DFT results

| Compound | Space group | Case | Theory | Distance from O to P (the nearest P) [Å] | Distance from O to Ga (the nearest Ga) [Å] | Distance from O to Ga (the 2nd nearest Ga) [Å] | Distance from O to P (the 2nd nearest P) [Å] | Distance from O to P (the 3rd nearest P) [Å] |
|---|---|---|---|---|---|---|---|---|
| zinc-blende GaP | F-43m | interstitial O, neutral | PBEsol | 1.59 | 1.87 | 2.71 | 2.99 | 3.06 |